The (11$\bar{2}$0) surface plane of trigonal HfZrC (P3m1, trigonal) (6.5 Å film) was studied in DFT-HSE06, where its work function Φ equals 3.17 eV.
Within DFT-PBEsol, the (1 0 1) surface plane of tetragonal Y$_{5}$RuCu$_{4}$ (P4/mmm, tetragonal) (10.0 Å film) (remark: doubtful) is found to have an electronic DOS in a window of about ±0.2 eV centered on the Fermi energy of 0.827 states/eV per atom.